Computed values

Calculations on the (112̄0) CaKCO₃F surface [P6̄m2, No. 187] (12.9 Å thick layer) with LDA yield an IP of 5.83 eV. With r2SCAN+D4, we obtain for the (112̄0) ZnHgO₂ surface [P3m1, No. 156] (5.1 Å thick layer) an IP of 6.29 eV. With PBE+D3(BJ), we obtain for a sheet of BiSbSeTe2 (remark: doubtful) an IP of 5.17 eV. Calculations on the (0001) rhombohedral Bi surface [R3̄m, No. 166] (3.9 Å thick layer) with WC yield an IP of 4.32 eV.